vdW-DF-cx gives a (100)-oriented surface of Pd4S in #114 (d_slab = 5.2 Å) (remark: doubtful: it includes the strain energy of another functional's geometry) an E_surf of 1.46 J m-2.